Simulation summary

| Crystal | Case | Method | Remark | Result |
|---|---|---|---|---|
| α-cristobalite SiO2(101) slab with single (Q3) silanols at a coverage of 4.9 nm⁻² | C atom (in a molecule with no bond to the surface; bonded to 2 H, O and C; one of 4 alike) of intact adsorbed Si(OEt)4, coverage 0.61 per nm² | r2SCAN ΔSCF on r2SCAN+rVV10 geometries | its lab check passed, but had no case like this | C 1s core ionization energy (relative to the vacuum level of the surface with no adsorbate, calibrated using one experimental peak) 292.44 eV |
| bare Si(100), with buckled dimers (p(2×2)) | C atom (bonded to H, 2 C and Ru; one of 9 alike) of intact adsorbed RuCp2, coverage 0.85 per nm² | r2SCAN ΔSCF on r2SCAN+rVV10 geometries | its lab check passed, but had no case like this; partly dissociated, with a bond stretched by over 18% | C 1s core ionization energy (relative to the vacuum level of the surface with no adsorbate, calibrated using one experimental peak) 290.03 eV |
| monoclinic HfO2(-111) hydroxylated to 2.3 bridged and 2.3 terminal OH groups/nm² | C atom (bonded to H and 2 O) of intact adsorbed HCOOH, coverage 0.76 per nm² | HSE06 ΔSCF on r2SCAN+rVV10 geometries | its lab check passed, but had no case like this; at best metastable, as a reacted form is lower; less sure, as electrons probably drifted into a level that the hole pulls down | C 1s core ionization energy (relative to the vacuum level of the surface with no adsorbate, calibrated using one experimental peak) 294.84 eV |
| (0001) face of ruthenium with 25% of its hcp hollows filled by oxygen in a 2×2 superstructure | C atom (in C2H6Al; bonded to 3 H and Al) of reacted AlMe3 (split into C2H6Al (on O and Ru) and CH3 (on Ru)), coverage 0.99 per nm² | RPBE ΔSCF on r2SCAN+rVV10 geometries | its lab check passed, but had no case like this; other products may be lower | C 1s XPS peak position on a Fermi-referenced binding-energy scale calibrated with one measured line 283.55 eV |
| clean Mo(110) | C atom (in C5H15N2Si; bonded to 3 H and N; C-N 1.47 Å; one of 2 alike) of reacted SiMe2(NMe2)2 (split into C5H15N2Si (on Mo) and CH3 (on Mo)), coverage 0.89 per nm² | r2SCAN ΔSCF on r2SCAN+rVV10 geometries | its lab check passed, but had no case like this; other products may be lower | C 1s XPS peak position on a Fermi-referenced binding-energy scale calibrated with one measured line 285.76 eV |